Q: What does rev-vdW-DF2 give for the surface reaction SiBr(ads) → Br(ads) + Si(ads) on Mo(110) (remark: the saddle is mainly another motion than the bond's breaking)?
A: The dTS(Si-Br), breaking bond is 2.32 angstrom, the absolute value of the transition-state imaginary frequency, frozen slab is 43 cm^-1, the net adsorbate charge at the transition state from Bader analysis is -0.43 e and the zero-point energy correction to the forward activation energy is -0.01 eV.

Q: What does rev-vdW-DF2 give for Br atom transfer from adsorbed SiH2Br to the Si-terminated C54-TiSi2(111) surface, leaving SiH2*?
A: The dTS(Si-Br), breaking bond is 3.13 angstrom, the absolute value of the transition-state imaginary frequency, frozen slab is 28 cm^-1, the net adsorbate charge at the transition state from Bader analysis is -0.60 e and the zero-point energy correction to the forward activation energy is -0.02 eV.

Q: What does rev-vdW-DF2 give for the reaction SiBr* → Br* + Si* on Si-terminated hexagonal MoSi2(10-11)?
A: The dTS(Si-Br), breaking bond is 2.72 angstrom, the absolute value of the transition-state imaginary frequency, frozen slab is 50 cm^-1, the net adsorbate charge at the transition state from Bader analysis is -0.37 e and the zero-point energy correction to the forward activation energy is -0.02 eV.

Q: What does rev-vdW-DF2 give for SiH3Br_ads → SiH3_ads + Br_ads on silicon-terminated Mo5Si3(110) (remark: the barrier may be too low, as DFT didn't follow the whole path; it probably has a faster way to split)?
A: The dTS(Si-Br), breaking bond is 2.89 angstrom, the absolute value of the transition-state imaginary frequency, frozen slab is 99 cm^-1, the net adsorbate charge at the transition state from Bader analysis is -0.38 e and the zero-point energy correction to the forward activation energy is 0.01 eV.

Task: estimate the rev-vdW-DF2 result for the reaction SiH2Br* → SiH2* + Br* on Si-terminated TaSi2(10-12).
Answer: dTS(Si-Br), breaking bond 2.64 angstrom, absolute value of the transition-state imaginary frequency, frozen slab 15 cm^-1, net adsorbate charge at the transition state from Bader analysis -0.61 e and zero-point energy correction to the forward activation energy 0.02 eV

Q: What does rev-vdW-DF2 give for the reaction SiBr* → Br* + Si* on Si-terminated Mo3Si(110) (remark: the saddle is mainly another motion than the bond's breaking)?
A: The dTS(Si-Br), breaking bond is 2.46 angstrom, the absolute value of the transition-state imaginary frequency, frozen slab is 29 cm^-1, the net adsorbate charge at the transition state from Bader analysis is -0.31 e and the zero-point energy correction to the forward activation energy is -0.02 eV.

Task: estimate the rev-vdW-DF2 result for the reaction SiH2Br* → SiH2* + Br* on Si-terminated ZrSi2(021) (axes c < a < b).
Answer: dTS(Si-Br), breaking bond 2.64 angstrom, absolute value of the transition-state imaginary frequency, frozen slab 155 cm^-1, net adsorbate charge at the transition state from Bader analysis -0.68 e and zero-point energy correction to the forward activation energy -0.05 eV

Task: estimate the rev-vdW-DF2 result for the reaction SiBrCl* → SiCl* + Br* on Si-terminated tetragonal WSi2(112).
Answer: dTS(Si-Br), breaking bond 2.44 angstrom, absolute value of the transition-state imaginary frequency, frozen slab 32 cm^-1, net adsorbate charge at the transition state from Bader analysis -0.32 e and zero-point energy correction to the forward activation energy -0.01 eV

Task: estimate the rev-vdW-DF2 result for the reaction SiBr3CH3* → SiBr2CH3* + Br* on Si-terminated TiSi(210) (axes b < c < a).
Answer: dTS(Si-Br), breaking bond 2.32 angstrom, absolute value of the transition-state imaginary frequency, frozen slab 35 cm^-1, net adsorbate charge at the transition state from Bader analysis -0.15 e and zero-point energy correction to the forward activation energy -0.01 eV

Task: estimate the rev-vdW-DF2 result for the reaction SiBr2(CH3)2* → SiBr(CH3)2* + Br* on W(110) (remark: the barrier may be too low, as DFT didn't follow the whole path).
Answer: dTS(Si-Br), breaking bond 2.46 angstrom, absolute value of the transition-state imaginary frequency, frozen slab 104 cm^-1, net adsorbate charge at the transition state from Bader analysis -0.17 e and zero-point energy correction to the forward activation energy -0.02 eV

Task: estimate the rev-vdW-DF2 result for SiBr2_ads → SiBr_ads + Br_ads on silicon-terminated NbSi2(10-12).
Answer: dTS(Si-Br), breaking bond 2.57 angstrom, absolute value of the transition-state imaginary frequency, frozen slab 37 cm^-1, net adsorbate charge at the transition state from Bader analysis -0.40 e and zero-point energy correction to the forward activation energy -0.01 eV